Computed values

Er4YAl15 in R-3m; r2SCAN; TCR at 300 K 0.39 % per K; 77 K resistivity 2.2 micro-ohm cm; 8 nm wire resistivity at 300 K along the best of three axes 35 micro-ohm cm; electronic mean free path λ at T = 300 K weighted by contribution to the current 13 nm; Drude lifetime τD at T = 300 K 16 fs; electronic thermal conductivity LσT at 300 K (Wiedemann–Franz) 40 W m⁻¹ K⁻¹
Th2N2Se in P-3m1; r2SCAN; ε(0) 21.5
Sc5Ni4Ga in P4/mmm, tetragonal; r2SCAN; plasma energy ħω_p along a 5.5 eV; c-axis plasma frequency 4.5 eV
Ge2TeS in P21/m, monoclinic, 300 K; r2SCAN; lattice thermal conductivity κL of an individual 100 nm crystallite along the a axis 1.2 W m⁻¹ K⁻¹; single-grain lattice thermal conductivity κl (b axis, 100 nm grain) 1.6 W m⁻¹ K⁻¹; lattice thermal conductivity κL of an individual 100 nm crystallite along the c axis 0.44 W m⁻¹ K⁻¹